Computed values

formula  case  functional  shortest P_ads–W_surf bond distance [Å]  maximum adsorption-induced P–H bond length change [Å]
PH3 adsorbed on the clean m-WO3(001) surface  adsorbed as the whole molecule, 0.92 per square nanometre  r2SCAN+rVV10  2.83  -0.014